DFT results

## Ca$_{2}$CdAs$_{2}$ (#36)
r2SCAN+rVV10 results
one-dimensional r.m.s. amplitude of vibration of calcium atoms at 0 K: 0.055 Å
one-dimensional r.m.s. amplitude of vibration of cadmium atoms at 0 K: 0.042 Å
one-dimensional r.m.s. amplitude of vibration of arsenic atoms at 0 K: 0.044 Å

## Hf$_{2}$O(PO$_{4}$)$_{2}$ (#64)
r²SCAN results
one-dimensional r.m.s. amplitude of vibration of hafnium atoms at 0 K: 0.027 Å
one-dimensional r.m.s. amplitude of vibration of phosphorus atoms at 0 K: 0.037 Å
one-dimensional r.m.s. amplitude of vibration of oxygen atoms at 0 K: 0.058 Å

## GdScO3 (R-3)
r²SCAN results
one-dimensional r.m.s. amplitude of vibration of gadolinium atoms at 0 K: 0.032 Å
one-dimensional r.m.s. amplitude of vibration of scandium atoms at 0 K: 0.040 Å
one-dimensional r.m.s. amplitude of vibration of oxygen atoms at 0 K: 0.056 Å

## ZnBeSi2N4 (I-4)
r²SCAN results
one-dimensional r.m.s. amplitude of vibration of zinc atoms at 0 K: 0.037 Å
one-dimensional r.m.s. amplitude of vibration of beryllium atoms at 0 K: 0.061 Å
one-dimensional r.m.s. amplitude of vibration of silicon atoms at 0 K: 0.038 Å
one-dimensional r.m.s. amplitude of vibration of nitrogen atoms at 0 K: 0.047 Å

## LaYSe$_{3}$ (#62)
r2SCAN+rVV10 results
one-dimensional r.m.s. amplitude of vibration of lanthanum atoms at 0 K: 0.036 Å
one-dimensional r.m.s. amplitude of vibration of yttrium atoms at 0 K: 0.041 Å
one-dimensional r.m.s. amplitude of vibration of selenium atoms at 0 K: 0.042 Å

## Sr2CuZnO2Se2 (P3m1)
r²SCAN results
one-dimensional r.m.s. amplitude of vibration of strontium atoms at 0 K: 0.043 Å
one-dimensional r.m.s. amplitude of vibration of copper atoms at 0 K: 0.050 Å
one-dimensional r.m.s. amplitude of vibration of zinc atoms at 0 K: 0.047 Å
one-dimensional r.m.s. amplitude of vibration of oxygen atoms at 0 K: 0.060 Å
one-dimensional r.m.s. amplitude of vibration of selenium atoms at 0 K: 0.044 Å

## SrRuO$_{3}$ (#62)
r²SCAN results
one-dimensional r.m.s. amplitude of vibration of strontium atoms at 0 K: 0.040 Å
one-dimensional r.m.s. amplitude of vibration of ruthenium atoms at 0 K: 0.029 Å
one-dimensional r.m.s. amplitude of vibration of oxygen atoms at 0 K: 0.058 Å

## C$_{6}$H$_{6}$CuN$_{2}$O$_{4}$ (#15)
r2SCAN+rVV10 results
one-dimensional r.m.s. amplitude of vibration of copper atoms at 0 K: 0.046 Å
one-dimensional r.m.s. amplitude of vibration of carbon atoms at 0 K: 0.067 Å
one-dimensional r.m.s. amplitude of vibration of oxygen atoms at 0 K: 0.073 Å
one-dimensional r.m.s. amplitude of vibration of nitrogen atoms at 0 K: 0.062 Å
one-dimensional r.m.s. amplitude of vibration of hydrogen atoms at 0 K: 0.145 Å

## Ag$_{2}$FeF$_{5}$ (#71)
r2SCAN+U results
one-dimensional r.m.s. amplitude of vibration of silver atoms at 0 K: 0.048 Å
one-dimensional r.m.s. amplitude of vibration of iron atoms at 0 K: 0.042 Å
one-dimensional r.m.s. amplitude of vibration of fluorine atoms at 0 K: 0.071 Å

## BiCoSeO$_{6}$ (#163)
r2SCAN+U results
one-dimensional r.m.s. amplitude of vibration of bismuth atoms at 0 K: 0.032 Å
one-dimensional r.m.s. amplitude of vibration of cobalt atoms at 0 K: 0.034 Å
one-dimensional r.m.s. amplitude of vibration of selenium atoms at 0 K: 0.031 Å
one-dimensional r.m.s. amplitude of vibration of oxygen atoms at 0 K: 0.054 Å

## orthorhombic ZrMo$_{2}$O$_{8}$
r²SCAN results
one-dimensional r.m.s. amplitude of vibration of zirconium atoms at 0 K: 0.036 Å
one-dimensional r.m.s. amplitude of vibration of molybdenum atoms at 0 K: 0.038 Å
one-dimensional r.m.s. amplitude of vibration of oxygen atoms at 0 K: 0.071 Å

## KHg(CN)$_{2}$I (#63)
r2SCAN+rVV10 results
one-dimensional r.m.s. amplitude of vibration of potassium atoms at 0 K: 0.073 Å
one-dimensional r.m.s. amplitude of vibration of mercury atoms at 0 K: 0.048 Å
one-dimensional r.m.s. amplitude of vibration of carbon atoms at 0 K: 0.075 Å
one-dimensional r.m.s. amplitude of vibration of nitrogen atoms at 0 K: 0.088 Å
one-dimensional r.m.s. amplitude of vibration of iodine atoms at 0 K: 0.051 Å

## SbAsP$_{2}$ (#8)
r2SCAN+rVV10 results
one-dimensional r.m.s. amplitude of vibration of antimony atoms at 0 K: 0.042 Å
one-dimensional r.m.s. amplitude of vibration of arsenic atoms at 0 K: 0.046 Å
one-dimensional r.m.s. amplitude of vibration of phosphorus atoms at 0 K: 0.054 Å

## Sr2CoO2Cl2 (I4/mmm)
r2SCAN+U results
one-dimensional r.m.s. amplitude of vibration of strontium atoms at 0 K: 0.041 Å
one-dimensional r.m.s. amplitude of vibration of cobalt atoms at 0 K: 0.042 Å
one-dimensional r.m.s. amplitude of vibration of oxygen atoms at 0 K: 0.059 Å
one-dimensional r.m.s. amplitude of vibration of chlorine atoms at 0 K: 0.057 Å

## Ba2MgZrS5 (Cmc21)
r2SCAN+rVV10 results
one-dimensional r.m.s. amplitude of vibration of barium atoms at 0 K: 0.040 Å
one-dimensional r.m.s. amplitude of vibration of magnesium atoms at 0 K: 0.061 Å
one-dimensional r.m.s. amplitude of vibration of zirconium atoms at 0 K: 0.042 Å
one-dimensional r.m.s. amplitude of vibration of sulfur atoms at 0 K: 0.053 Å

## manganese cordierite Mn$_{2}$Al$_{4}$Si$_{5}$O$_{18}$
r2SCAN+U results
one-dimensional r.m.s. amplitude of vibration of manganese atoms at 0 K: 0.045 Å
one-dimensional r.m.s. amplitude of vibration of aluminum atoms at 0 K: 0.044 Å
one-dimensional r.m.s. amplitude of vibration of silicon atoms at 0 K: 0.041 Å
one-dimensional r.m.s. amplitude of vibration of oxygen atoms at 0 K: 0.059 Å

## Ta$_{5}$B$_{6}$ (#65)
r²SCAN results
one-dimensional r.m.s. amplitude of vibration of tantalum atoms at 0 K: 0.024 Å
one-dimensional r.m.s. amplitude of vibration of boron atoms at 0 K: 0.053 Å

## ThSe$_{2}$ (#62)
r2SCAN+rVV10 results
one-dimensional r.m.s. amplitude of vibration of thorium atoms at 0 K: 0.032 Å
one-dimensional r.m.s. amplitude of vibration of selenium atoms at 0 K: 0.042 Å

## Mg$_{31}$ZnO$_{32}$ (#221)
r²SCAN results
one-dimensional r.m.s. amplitude of vibration of magnesium atoms at 0 K: 0.047 Å
one-dimensional r.m.s. amplitude of vibration of zinc atoms at 0 K: 0.039 Å
one-dimensional r.m.s. amplitude of vibration of oxygen atoms at 0 K: 0.051 Å

## NiAl$_{2}$Cl$_{8}$ (#15)
r2SCAN+U+rVV10 results
one-dimensional r.m.s. amplitude of vibration of nickel atoms at 0 K: 0.051 Å
one-dimensional r.m.s. amplitude of vibration of aluminum atoms at 0 K: 0.057 Å
one-dimensional r.m.s. amplitude of vibration of chlorine atoms at 0 K: 0.064 Å

## Ag$_{2}$W$_{2}$O$_{7}$ (#2)
r²SCAN results
one-dimensional r.m.s. amplitude of vibration of silver atoms at 0 K: 0.047 Å
one-dimensional r.m.s. amplitude of vibration of tungsten atoms at 0 K: 0.030 Å
one-dimensional r.m.s. amplitude of vibration of oxygen atoms at 0 K: 0.061 Å

## BiAlCrO$_{6}$ (#102)
r²SCAN results
one-dimensional r.m.s. amplitude of vibration of bismuth atoms at 0 K: 0.026 Å
one-dimensional r.m.s. amplitude of vibration of aluminum atoms at 0 K: 0.044 Å
one-dimensional r.m.s. amplitude of vibration of chromium atoms at 0 K: 0.035 Å
one-dimensional r.m.s. amplitude of vibration of oxygen atoms at 0 K: 0.053 Å

## RbBiTe$_{2}$ (#166)
r2SCAN+rVV10 results
one-dimensional r.m.s. amplitude of vibration of rubidium atoms at 0 K: 0.055 Å
one-dimensional r.m.s. amplitude of vibration of bismuth atoms at 0 K: 0.039 Å
one-dimensional r.m.s. amplitude of vibration of tellurium atoms at 0 K: 0.043 Å

## SnIrSe (#14)
r²SCAN results
one-dimensional r.m.s. amplitude of vibration of tin atoms at 0 K: 0.033 Å
one-dimensional r.m.s. amplitude of vibration of iridium atoms at 0 K: 0.027 Å
one-dimensional r.m.s. amplitude of vibration of selenium atoms at 0 K: 0.035 Å